HSE12s+SOC gives the (010) facet of monoclinic Y₃Ag₂Si₄ (C2/m) (8.4 Å film) an E_vac − EF of 3.56 eV. DFT (r2SCAN) gives a 2D slab of monoclinic PtTa₂S₆ (C2/m) (1 layer) an E_vac − EF of 5.65 eV. GAM gives a (100)-oriented film of BaPt₂Zn₄ (about 8 Å thick (on the ordered crystal's own axes), with Ga for the outermost Zn) an E_vac − EF of 3.73 eV. DFT (r2SCAN) gives the (010) facet of orthorhombic Mn₂Fe₃Al₃ (Immm) (5.9 Å film) (remark: doubtful) an E_vac − EF of 4.75 eV. DFT (LDA) predicts that In substituting for W in a sheet of WSe2 (1 in 12) (remark: doubtful) has an E_vac − EF of 5.32 eV. DFT (PBEsol) predicts that the (100) facet of tetragonal ScNiC₂ (P4/nmm) (10.0 Å film) has an E_vac − EF of 3.81 eV. DFT (PBEsol) gives the (101̄0) facet of hexagonal MgIn₂P₂ (P6₃/mmc) (13.6 Å film) an E_vac − EF of 4.92 eV. r²SCAN+rVV10 predicts that the (110) facet of tetragonal Ni₂AgAl₃ (P4/mmm) (10.2 Å film) has an E_vac − EF of 4.78 eV. DFT (r2SCAN) predicts that the (110) facet of tetragonal MgNiN (P4/mmm) (11.0 Å film) (remark: doubtful) has an E_vac − EF of 4.11 eV. BEEF-vdW gives the (100) surface of Zr2MoN3 (C2/m) (5.7 Å film) an E_vac − EF of 3.59 eV. DFT (r2SCAN) predicts that the (001) facet of orthorhombic VCr₃ (Cmcm) (4.0 Å film) has an E_vac − EF of 4.67 eV. BEEF-vdW gives the (100) facet of tetragonal In₄GeS₃ (I4/mmm) (11.2 Å film) an E_vac − EF of 4.41 eV. DFT (LDA) predicts that a 2D slab of monoclinic TaSnPt₂Se₈ (Pm) (1 layer) has an E_vac − EF of 5.04 eV. DFT (r2SCAN) gives the (101) facet of tetragonal Ti₃FeRh₂ (P4/mmm) (8.4 Å film) an E_vac − EF of 3.60 eV. vdW-DF gives the (001) facet of orthorhombic YWN₂ (Pnma) (5.2 Å film) an E_vac − EF of 4.14 eV. hybrid DFT (HSE06) gives the (110) facet of monoclinic niobium(III) oxide (Nb₂O₃) (C2/c) (8.8 Å film) an E_vac − EF of 4.18 eV. MGGAC predicts that the (112̄0) facet of hexagonal TiAuAl (P6₃/mmc) (6.6 Å film) has an E_vac − EF of 4.76 eV. DFT (LDA) gives the (100) facet of tetragonal Nb₂Ir₂In (P4/mbm) (3.8 Å film) an E_vac − EF of 4.70 eV. DFT (PBEsol) predicts that a (001)-oriented film of Ni₃GeSi₂ (about 8 Å thick ({101} on the underlying tetragonal axes)) has an E_vac − EF of 4.71 eV. SCAN+rVV10 predicts that the (010) facet of orthorhombic Ag₅Cu₄ (Fmm2) (17.6 Å film) has an E_vac − EF of 4.42 eV. DFT (PBEsol) gives the (010) surface of TlNi3O6 (C2/m) (12.7 Å film) (remark: doubtful) an E_vac − EF of 5.47 eV. vdW-DF gives the (010) facet of orthorhombic sodium ozonide (NaO₃) (Imm2) (16.2 Å film) an E_vac − EF of 5.34 eV. HISS gives the (101) facet of tetragonal ZrW₄Mo₅ (P4/mmm) (6.2 Å film) an E_vac − EF of 3.80 eV. DFT (PBEsol) gives a (010)-oriented film of Mn₂Rh₃Ge (about 13 Å thick (on the ordered crystal's own axes)) an E_vac − EF of 4.72 eV. DFT (LDA) gives the (112̄0) facet of trigonal YCu₂As₂ (P3̄m1) (6.0 Å film) an E_vac − EF of 4.37 eV. rev-vdW-DF2 predicts that a (100)-oriented film of Hf₂Co₂In (about 7 Å thick (on the ordered crystal's own axes), with Ir for the outermost Co) has an E_vac − EF of 4.17 eV. DFT (r2SCAN) gives the (100) facet of orthorhombic Ca₂Pd₂Cu (Immm) (8.5 Å film) an E_vac − EF of 3.16 eV. HISS gives the (001) facet of monoclinic FePt₃Ga (C2/c) (8.7 Å film) an E_vac − EF of 5.05 eV. DFT (PBEsol) predicts that the (010) facet of monoclinic Ag₂Te₂S (C2/m) (8.5 Å film) has an E_vac − EF of 4.99 eV. DFT (LDA) gives the (110) facet of monoclinic SrAgO₂ (C2/m) (20.0 Å film) an E_vac − EF of 5.68 eV. DFT (r2SCAN) gives the (110) facet of orthorhombic PdSn (6.6 Å film) an E_vac − EF of 4.43 eV. hybrid DFT (HSE06) predicts that the (100) facet of tetragonal YTi₂Co₂ (I4/mmm) (4.1 Å film) has an E_vac − EF of 2.59 eV.